crystal; functional; calculated widest gap near the Fermi level [eV]; calculated gap between filled and empty levels [eV]; expt.
AlN (aluminium nitride); AM05; 4.188; 4.188; band gap 6.28 eV (hexagonal, 0 K)